DFT results

| Crystal | Symmetry | System | Functional | Remark | Surface energy γ [J/m^2] | measured |
|---|---|---|---|---|---|---|
| cubic dimagnesium germanide | - | (111) surface plane, 3.7 Å thin film | rSCAN | doubtful: it includes the strain energy of another functional's geometry | 0.66 | - |
| rhombohedral GaAlO3 | #161 | (11-20) surface plane, 9.9 Å thin film | DFT (LDA) | doubtful: it includes the strain energy of another functional's geometry | 2.15 | - |
| trigonal ordered ZnS0.5Te0.5 | #156 | (11-20) surface plane, 8.1 Å thin film | PET-OMat-S (machine-learned potential) | - | 0.12 | - |
| Sr2NF | R-3m | (11-20) surface, 5.7 Å film | SevenNet-l3i5+D3(BJ) (machine-learned potential) | - | 1.22 | - |
| fcc metallic silver | - | (001) surface plane, 10.1 Å thin film | MEAM (force field) | - | 0.97 | Ag (Fm-3m): mean surface energy = 1.14 J/m² |
| orthorhombic CoAgSn2 | #31 | (100) surface plane, 5.8 Å thin film | PET-OMat-S (machine-learned potential) | - | 0.70 | - |
| L11 PtCu | R-3m | (11-20) surface, 5.5 Å film | PET-MAD-S 1.6 (machine-learned potential) | - | 2.22 | - |
| ZrPtSn | F-43m | (110) surface, 13.6 Å film | SevenNet-l3i5+D3(BJ) (machine-learned potential) | - | 1.71 | - |
| orthorhombic germanium(IV) selenide (GeSe2) | #43 | (100) surface plane, 12.7 Å thin film | revTPSS | doubtful: it includes the strain energy of another functional's geometry | 0.27 | - |
| monoclinic In2S2Se | #5 | (100) surface plane, 14.8 Å thin film | r²SCAN+D3(BJ) | doubtful: it includes the strain energy of another functional's geometry | 0.52 | - |
| B1 lead monosulfide | - | (001) surface plane, 14.8 Å thin film | DFT-r2SCAN | - | 0.25 | - |
| rhombohedral Mg2Zn3S3Se2 | #160 | (11-20) surface plane, 5.9 Å thin film | SevenNet-0 (machine-learned potential) | - | 0.45 | - |
| cubic BaCl2 | Fm-3m | (110) surface, 15.5 Å film | DFT-PBEsol | doubtful: it includes the strain energy of another functional's geometry | 0.28 | - |
| tetragonal Co2ZrSi2 | #139 | (100) surface plane, 3.7 Å thin film | revPBE | - | 2.35 | - |
| CoCu | P2/m | (001) surface, 18.2 Å film | MEAM (force field) | - | 1.41 | - |
| cristobalite-type germanium(IV) oxide | #92 | (001) surface plane, 7.2 Å thin film | DFT-PBEsol | - | 1.60 | - |
| tetragonal ordered Cs0.5K0.5F | #123 | (110) surface plane, 5.7 Å thin film | DFT-PBEsol | - | 0.11 | - |
| orthorhombic K2PdAs2 | #63 | (100) surface plane, 9.9 Å thin film | DFT-PBE | - | 0.35 | - |
| monoclinic ordered NiGe0.5Si0.5 | #11 | (010) surface plane, 5.1 Å thin film | RPBE | doubtful: it includes the strain energy of another functional's geometry | 1.51 | - |
| tetragonal zirconium(IV) silicate (ZrSiO4) | #119 | (100) surface plane, 3.7 Å thin film | DFT-PBEsol | - | 0.72 | - |
| orthorhombic ordered Sn0.5Si0.5O2 | #31 | (100) surface plane, 7.5 Å thin film | DFT-PBE | - | 1.34 | - |
| tetragonal W2Ni | #139 | (100) surface plane, 8.0 Å thin film | DFT-PBE | - | 2.75 | - |
| trigonal NbVN2 | #156 | (11-20) surface plane, 4.6 Å thin film | WC | doubtful: it includes the strain energy of another functional's geometry | 1.65 | - |
| YNi2B2C | I4/mmm | (100) surface, 5.3 Å film | DFT-PBE | doubtful: it includes the strain energy of another functional's geometry | 2.36 | - |